Calculated properties

Formula, Case, Method, Remark, Attacked-P Bader charge [e], q_Bader(double-bond O) [e]
Si28B6P4O75 model of BPSG with three B and two P for every 14 Si, "reaction P=O + HCl → P(Cl)-OH of one molecule with one P=O bond, at one 1.45 Å bond picked as typical, with the attacked P bonded to O at 1.45, O at 1.57, O at 1.57 and O at 1.58 Å, and the double bond's O to 1 P, before the molecule comes", r2SCAN+rVV10, the glass is a bond-switching model, 3.76, -1.46